rev-vdW-DF2 predicts that AlBNAs (R3m) has a heat of formation of -0.64 eV per atom. PET-MAD-S 1.6 (machine-learned potential) gives ordered Cd₀.₅Hg₀.₅Se (P4̄m2) a heat of formation of -0.51 eV per atom. PBEsol gives tantalum molybdenum boride (TaMo₂B₆) (R3̄m) a heat of formation of -0.48 eV per atom. PBEsol predicts that potassium palladium bromide (K₂PdBr₄) (P4/mmm) has a heat of formation of -1.29 eV per atom. Experiment gives K2PdBr4 (P4/mmm) a formation enthalpy of -938.1 kJ/mol (298 K). PBEsol predicts that MoHfCN (P3m1) has a heat of formation of -0.70 eV per atom. SevenNet-l3i5 (machine-learned potential) predicts that lithium nitride (LiN₃) (R3̄m) has a heat of formation of -0.19 eV per atom. When LiN3 (C2/m) is measured, the formation enthalpy is 10.8 kJ/mol, or 0.028 eV/atom (298 K). PBE predicts that MgZnSe2 (R3m) has a heat of formation of -0.96 eV per atom. PBEsol gives TiSi₃C₄ (P4̄m2) a heat of formation of -0.14 eV per atom.